According to PBEsol (partly with r²SCAN force constants) + T-matrix and Boltzmann transport, Zn on In's site in zinc-blende InAs [F-43m] (charge -1, no free-carrier scattering, 1e20 defects/cm³) (remark: the same calculation in r2SCAN missed its lab check on dopants that give free carriers; the defect's scattering is probably a little low; the change in the bonds probably reaches beyond the atoms calculated; the host's gap nearly or wholly closes in this functional) has a κ$_{lat}$(200 K) of 27.3 W/mK, a κ$_{lat}$(400 K) of 12.4 W/mK and a κ$_{lat}$(600 K) of 7.62 W/mK.
At the RPBE//rev-vdW-DF2 level, the elementary step BF(ads) + H(ads) → HF(ads) + B(ads) on Mo(110) (remark: only an estimate, as no saddle converged) shows an activation energy E$_{a}$ (reference: reactants adsorbed separately) of 2.55 eV.
At the RPBE on rescaled rev-vdW-DF2 geometries level, subsurface H_i in Al$_{3}$Ti(110) (Al termination) (areal hydrogen concentration 1.4 nm⁻², lowest-energy configuration with the atom 2.15–4.3 Å below the surface) (remark: the same calculation in rev-vdW-DF2 missed its lab check on pure metals) shows a dissociative absorption energy of gaseous H$_{2}$ per H atom (negative for exothermic uptake) of 0.25 eV and an E − E(H on surface) of 0.25 eV.
According to ωB97X-D3(BJ), gaseous GeCl3(OH) (name: trichloro(hydroxy)germane) has a Ge Hirshfeld charge of 0.48 e, a minimum Hirshfeld atomic charge q(Cl) of -0.12 e, a maximum Hirshfeld atomic charge q$_{max}$(Cl) of -0.10 e and a Hirshfeld charge on the OH ligand of -0.13 e.
According to r2SCAN meta-GGA, slip by 1/2[110] on (001) in Ge (germanium) [Fd-3m] (interplanar spacing 1.42 Å at the slip plane) (remark: not checked against measurements) has a γ$_{usf}$ with in-plane atomic positions held fixed and relaxation along the plane normal of 2133 mJ/m², a position of the unstable stacking fault as a fraction of the slip vector (normal relaxation only) of 0.5 and an ideal shear strength (atoms relaxed only normal to the slip plane) of 19.10 GPa.
At the PBEsol on HSE06 geometries level, a vacancy–N defect pair (V$_\text{Si}$–N$_\text{Si}$) in diamond cubic silicon (charge 0, spin 1/2, about Cs symmetry, nucleus: Si with 4 Si at 2.35 to 2.37 Å, 3.82 Å from the atom with the most spin, mean of 2 alike) (remark: the isotropic part lacks core polarization) shows a ²⁹Si isotropic hyperfine coupling constant of -26.2 MHz and an anisotropic HF interaction constant b for ²⁹Si (defined by A∥ = a + 2b) of -4.11 MHz.
At the rev-vdW-DF2 level, a single Cl dopant replacing a host atom 2.2 Å under the Rh(111) surface (remark: this method missed its lab check on pure metals) shows a ΔE for host + HCl(g) → host with Cl replacing one Rh + ½ H$_{2}$(g) + Rh(s) of 3.37 eV and an energy of segregation from the corresponding site 4.3 Å deep to this site (negative if favorable) of -0.08 eV.
At the HISS level, a near-interface dangling-bond defect on a C atom bonded to three Si atoms, in SiO$_{2}$ on the polar (0001)/(000-1) surfaces of 4H-SiC (0.8 Å into the 4H-SiC from interface 2, the C face, (000-1), of 4H-SiC against SiO2, total charge 0, reaction: C-H → bare C + H on a nearby anion) (remark: one path at one site in one model; the same calculation in HSE06 missed its lab check) shows a forward activation energy of 2.92 eV, a reverse activation energy of 0.22 eV and a reaction energy, ΔE of 2.70 eV.
At the PBEsol ΔSCF on r²SCAN+rVV10 geometries level, a surface Si atom (bonded to 2 Si and 2 Ti, and to N of the adsorbate; 1.1 Å above the adsorbate-free surface's top heavy atom) beside reacted Sn(NMe2)4 (split into C2H6NSn (on Si and Ti), 2 × C2H6N (on Ti) and C2H6N (on Si)) on clean C54-TiSi$_{2}$(001) (adsorbate coverage of 0.64 per nm²) (remark: its lab check passed, but had no case like this; the thin slab distorts; the surface is metastable, as it has a lower form; other products may be lower) shows a Si 2p3/2 BE (vs. E$_{F}$, one-point calibration to experiment) of 99.50 eV and a ΔBE(Si 2p3/2) vs. the substrate peak of 0.35 eV.
According to RPBE//rev-vdW-DF2, the NH$_{2}$ adlayer on the Si-terminated RhSi(011) surface (MnP-type structure, axes b < a < c) (cell cross-section 1.58 nm^2) (remark: not checked against measurements; lies above a mixture of thinner and denser layers in rev-vdW-DF2) has a mean energy of formation per adsorbate from NH$_{3}$(g) and H$_{2}$(g) at 6.3 per nm² of -0.20 eV.
At the transition-state theory on r²SCAN+rVV10 level, the etch step (*O)2SiF2 + HF(g) → (*O)SiF3 + *OH (HF breaking the Si-O back bond) on hydroxylated α-quartz SiO$_{2}$(0001) surface with a geminal silanol density of 9.7 OH/nm² (1.44 nm^2 surface supercell) (remark: this method missed its lab check on barriers; a higher saddle may lie on the way) shows a log10(rate/s⁻¹) per free site, from the gas at 1 Torr and 250 °C of -5.2, a log10(rate/s⁻¹) per free site, from the gas at 1 Torr and 600 °C of -2.2, a log10 of the rate constant (s⁻¹) from the adsorbed state at 25 °C of -11.8, a log10 of the rate constant (s⁻¹) from the adsorbed state at 250 °C of -1.6 and a log10 of the rate constant (s⁻¹) from the adsorbed state at 600 °C of 3.9.
At the r²SCAN+rVV10//rev-vdW-DF2 level, acac* + H$_{2}$O$_{2}$* → Hacac* + OOH* on Ir(111) (Hacac: acetylacetone (enol), acac: acetylacetonate) (remark: not checked against measurements) shows a ΔE$_{r}$ (each adsorbed species calculated separately) of 0.06 eV.